Calculated properties

Calculations on GeSi$_{3}$ (P$\bar{4}$m2) with GFN1-xTB (tight binding) yield a volume per atom of 23 Å3/atom. Calculations on CdZn4S5 (I-4m2) with Stillinger-Weber (force field) yield a volume per atom of 21 Å3/atom.